Calculated properties

[PBEsol on HSE06 geometries] monoclinic hafnium dioxide (space group P21/c, monoclinic), Sc(Hf)–In(Hf) pair, charge -1, spin 1/2, about C1 symmetry, nucleus: O with 2 Hf at 2.02 to 2.09 Å and 1 In at 2.10 Å, 2.67 Å from the atom with the most spin (remark: a lower, rearranged state exists): ¹⁷O isotropic hyperfine coupling constant = -4.79 MHz, ¹⁷O dipolar hyperfine coupling T (A∥ = a_iso + 2T) = -5.59 MHz, CQ(¹⁷O) = -2.17 MHz, Voronoi spin population of the atom = 0.034 electrons
[r2SCAN] iridium monosilicide (IrSi) (space group Pnma, orthorhombic), unsupported nanowire of diameter 1.33 nm with its axis along [010], made, 32 atoms per repeat, as Ir16Si16: DOS at EF = 0.533 states/(eV atom)
[RPBE//r2SCAN+rVV10] AlF3/α-AlF3(01-12) with one AlF3 unit added, ligand transfer F* + AlCl(CH3)2 → CH3* + AlFCl(CH3), which hands CH3 to the added Al atom (originally bonded to 5 F), 1.92 nm² cell (remark: r2SCAN+rVV10 missed its lab check on barriers; a higher saddle may lie on the way; a more strongly bound state lies off this path; the barrier may be largely the molecule's release from another site): overall barrier including desorption (largest rise from any state to a later one) = 1.35 eV
[r2SCAN] cubic yttrium(III) oxide, Si(Y)–Ca(Y) pair, charge 0, C1 symmetry, local vibrational mode: the 2nd highest of 4, mainly a stretch of O-Si (remark: its lab check passed, but had no case like this): ²⁸Si→³⁰Si isotope shift of the harmonic frequency for the defect's Si atom = -8.5 cm-1, ¹⁶O → ¹⁸O isotope shift of the harmonic frequency for an O atom 1.69 Å from the defect Si atom = -20.9 cm-1